DFT results

According to r2SCAN with independent particles and HSE06's gap, where absorption reaches 1 per μm, cubic strontium fluoride in Fm-3m (geometry optimized with r2SCAN) (remark: by direct transitions alone, 0.10 eV above the indirect gap) has a calculated optical bandgap of 9.12 eV.